Computed values

| Formula | Space group | System | Functional | Density of electronic states g(E) within roughly 0.4 eV on either side of the Fermi level [states/eV per atom] | Strain energy [meV/atom] | Average of the two in-plane principal stresses (tension taken as positive) [GPa] |
|---|---|---|---|---|---|---|
| U-Sn compound USn3 | No. 123 | +4.5% biaxial strain in the (110) plane | DFT-PBEsol | 1.739 | 44.88 | 6.094 |